Calculated properties

When Sr,Mo-codoped polar orthorhombic HfO2 (Pca2₁) with 6.25% Sr and 6.25% Mo on the cation sites (zero external stress, random alloy modelled by one Hf28Sr2Mo2O64 SQS) is calculated with r2SCAN+rVV10, the mean strain-clamped static permittivity, electronic plus ionic is 24.8, the εaa(0) at fixed strain, a being the long axis is 20.9, the static dielectric constant along b at fixed strain is 27.0 and the clamped static relative permittivity along the polar axis c is 26.3.
When monoclinic P21/c HfO2 with 6.25% cation-site Nd doping and 1.56% of O sites vacant for charge compensation (film constrained in plane to the (001) net of the polar phase, biaxially strained by 0%, own lowest-energy orientation, alloy modeled by one Hf30Nd2O63 SQS) is calculated with r2SCAN+rVV10 (remark: not checked against measurements), the mean strain-clamped static permittivity, electronic plus ionic is 17.7, the strain-clamped static relative permittivity normal to the film, longest cell axis out of plane and unique twofold axis in plane is 15.2, the average high-frequency dielectric constant ε∞ is 4.59, the smallest eigenvalue of the static εr tensor at zero strain change is 14.8, the median principal value of the static relative permittivity tensor, constant strain is 18.9 and the largest eigenvalue of the static dielectric tensor at fixed strain is 19.5.